DFT results

HSE predicts that a near-interface Ga dangling bond (three N neighbours) with an extra H, SiO$_{2}$ on polar-face GaN (Ga-face GaN(0001)/SiO$_{2}$, interface no. 1, 0.6 Å on the GaN side) (remark: one site in one model; shallow levels aren't counted; a lower structure may be missing; a form with H as a separate proton is probably lower) has a stable charge across the gap of GaN of 0.00 e. HISS predicts that C on N's site with added H near the interface of pseudomorphic Al0.25Ga0.75N on GaN(0001) (3.6 Å into the Al0.25Ga0.75N from interface 1, the Ga face, (0001), of GaN against Al0.25Ga0.75N) (remark: one site in one model; shallow levels aren't counted) has a stable charge across the gap of GaN of 0.00 e. HSE predicts that an O vacancy with added Cl near the interface of Al2SiO5 on GaN(0001) (0.8 Å into the amorphous Al2SiO5 from interface 1, the Ga face, (0001), of GaN against Al2SiO5) (remark: one site in one model; shallow levels aren't counted) has a stable charge across the gap of GaN of 1 e.